## Y$_3$PdAg$_2$ (space group #123), (110) surface, 10.0 Å film
r2SCAN+SOC results
electronic density of states near the Fermi level (within about 0.2 eV): 0.783 states/eV per atom

## La$_2$PtAs$_2$ (space group #194), substitutional bismuth on the arsenic site (BiAs) (6-fold site), 1 in 12
PET-OMAD-S (machine-learned potential) results
substitution energy E$_{sub}$: 0.97 eV

## SrLa$_5$Ag$_6$ (space group #65), (010) surface, 8.0 Å film
DFT-r2SCAN results
work function Φ: 2.90 eV

## GaAl5N6 (space group P3m1), neutral Al-on-Ga antisite, 48-atom cell, from the pure elements
PET-OMat-S+D3(BJ) (machine-learned potential) results
E$_f$: -1.92 eV

## Ga4SnSb2Se (space group I-42m), S substituting for Sb, 1 in 8
DFT-HSE06 results
calculated widest band gap in the vicinity of the Fermi level: 0.429 eV
calculated electronic gap between occupied and empty levels: 0.000 eV

## TiMo$_3$ (space group #225), substitutional tantalum on the titanium site (TaTi), 1 in 8
HISS results
electronic density of states near the Fermi level (within about 0.4 eV): 0.657 states/eV per atom

## Zr2WTiTe8 (space group C2/m)
MS-B86bl results
electronic density of states near the Fermi level (within about 0.4 eV): 0.552 states/eV per atom

## HfCo6Ga5 (space group Cmmm)
DFT-r2SCAN results
electronic density of states near the Fermi level (within about 0.4 eV): 0.474 states/eV per atom
spin polarization around the Fermi energy: 12.56 %
maximum spin magnetic moment on a single atom: 0.682 μB